First-principles data

hexagonal Au$_3$Co$_2$Ti$_3$ (P$\bar{6}$2m, No. 189) | DFT (r2SCAN) | E$_f$: -0.4 eV atom⁻¹
cubic C$_7$Sn (P$\bar{4}$3m, No. 215) | r2SCAN-L | E$_f$: 1.3 eV atom⁻¹
tetragonal LaMg$_2$Pd$_2$ (I4/mmm, No. 139) | DFT (r2SCAN) | E$_f$: -0.7 eV atom⁻¹
tetragonal AlGa$_4$Rh (I4/mcm, No. 140) | MACE-MPA-0 (machine-learned potential) | E$_f$: -0.4 eV atom⁻¹
KAuC2 (P4/mmm) | BEEF-vdW | E$_f$: 0.0 eV atom⁻¹
orthorhombic Mn$_3$Ni$_4$Pt (Cmmm, No. 65) | DFT-PBEsol | E$_f$: -0.1 eV atom⁻¹
tetragonal Te$_2$Y (P4/nmm, No. 129) | DFT (r2SCAN) | E$_f$: -1.4 eV atom⁻¹
HfTiNi2GaBi (Fdd2) | DFT-PBEsol | E$_f$: -0.5 eV atom⁻¹
γ-indium(II) selenide | r2SCAN+D3(BJ) | E$_f$: -0.7 eV atom⁻¹; vs experimental value: formation enthalpy -118 kJ/mol (rhombohedral, 298 K)
orthorhombic ordered Mo$_{0.5}$W$_{0.5}$Si$_3$C$_4$ (Amm2, No. 38) | GAM (remark: doubtful: the cells may be in different spin or electronic states, so their differences needn't come from the stated change) | E$_f$: 0.5 eV atom⁻¹
ScAlTaNbO8 (Cm) | SevenNet-l3i5+D3(BJ) (machine-learned potential) | E$_f$: -3.0 eV atom⁻¹
Zr3Rh2PdAl3 (P-62m) | r2SCAN+SOC (remark: doubtful: it includes the strain energy of another functional's geometry) | E$_f$: -0.9 eV atom⁻¹
Co3RhSb8 (P1) | DFT-PBEsol | E$_f$: -0.3 eV atom⁻¹
triclinic CrNbPt$_{14}$ (P$\bar{1}$, No. 2) | hybrid DFT (HSE06) (remark: doubtful: it includes the strain energy of another functional's geometry) | E$_f$: -0.3 eV atom⁻¹
cubic Ca$_2$CuO$_6$Sc (Fm$\bar{3}$m, No. 225) | DFT-PBEsol | E$_f$: -2.1 eV atom⁻¹
Mo3Ag (Cmmm) | r2SCAN+rVV10 | E$_f$: 0.3 eV atom⁻¹
CdMg3S3Se (Amm2) | WC (remark: doubtful: it includes the strain energy of another functional's geometry) | E$_f$: -1.2 eV atom⁻¹
CsCl-type CdLu (Pm$\bar{3}$m, No. 221) | DFT (r2SCAN) | E$_f$: -0.3 eV atom⁻¹
orthorhombic ordered Zr$_3$Al$_{0.5}$Ga$_{0.5}$N (Amm2, No. 38) | DFT (r2SCAN) | E$_f$: -1.2 eV atom⁻¹
orthorhombic calcium metagermanate perovskite | MACE-MPA-0 (machine-learned potential) | E$_f$: -2.4 eV atom⁻¹; vs experimental value: CaGeO3 (triclinic, P-1): formation enthalpy -1285.3 kJ/mol (298 K)
rhombohedral AuBrCa$_2$O$_2$ (R$\bar{3}$m, No. 166) | DFT-PBEsol | E$_f$: -2.1 eV atom⁻¹
monoclinic ordered Hf$_{0.75}$Zr$_{0.25}$Se$_{1.25}$Te$_{0.75}$ (Cm, No. 8) | r2SCAN+D3(BJ) | E$_f$: -1.3 eV atom⁻¹
tetragonal Mg$_2$RhZr (P4mm, No. 99) | rMS-RPBEl (remark: doubtful: it includes the strain energy of another functional's geometry) | E$_f$: -0.4 eV atom⁻¹
tetragonal AuInTe$_2$ (I$\bar{4}$2m, No. 121) | DFT (r2SCAN) | E$_f$: -0.3 eV atom⁻¹
LiCdInSe3 (Cm) | hybrid DFT (HSE06) | E$_f$: -0.9 eV atom⁻¹
BeAg2I4 (I-42m) | DFT (r2SCAN) | E$_f$: -0.6 eV atom⁻¹
orthorhombic ordered SrSe$_{0.75}$Te$_{0.25}$ (Pmmm, No. 47) | DFT-PBEsol | E$_f$: -2.0 eV atom⁻¹
monoclinic ordered Al$_{0.5}$Ga$_{0.5}$In$_3$N$_3$As (Cm, No. 8) | PET-OMat-S (machine-learned potential) (remark: doubtful: it includes the strain energy of another functional's geometry) | E$_f$: 0.0 eV atom⁻¹
orthorhombic CaN$_2$Zr (Imma, No. 74) | MACE-MPA-0 (machine-learned potential) | E$_f$: -1.4 eV atom⁻¹
RbCu2I3 (Pnma) | DFT (r2SCAN) | E$_f$: -0.8 eV atom⁻¹
Pt4In (I4/m) | DFT (r2SCAN) | E$_f$: -0.3 eV atom⁻¹
tetragonal Hg$_2$S$_4$Si (I$\bar{4}$2m, No. 121) | hybrid DFT (HSE06) | E$_f$: -0.4 eV atom⁻¹